Computed values

boron diffusing along the Si²⁺–O–Si⁴⁺ bridge (across site 21, ∠Si–O–Si = 150°) in Si(001)/SiO2 interface model B with net charge +1
functional: HSE06 (CP2K, on relaxed structures, mesh: 1)
migration energy: 1.57 eV